optB88-vdW on rev-vdW-DF2 geometries predicts that an ordered monolayer of the sulfonic acid C10H5F17O3S (R-SO3H → RSO3* + ½ H2, R = 1H,1H,2H,2H-perfluorodecyl) on bare Co(0001) (3.17 molecules per nm², 1 per cell) (remark: not checked against measurements; noisy by about 0.05 eV) has a bare-surface work function Φ0 of 5.24 eV.
r²SCAN on r²SCAN+rVV10 geometries gives an O atom (bonded to H and C, and to Si of the surface) of intact adsorbed EtOH on non-passivated (11-20) surface of 4H-SiC (coverage 0.93 per nm²) (remark: at best metastable, as a reacted form is lower) an initial-state Bader charge of O (no core hole) of -1.36 e, a final-state Bader charge of O, including the core-hole charge of -0.85 e and a change in adsorbate Bader electron population from the ground state to the core-hole state (overestimates electron transfer) of 0.26.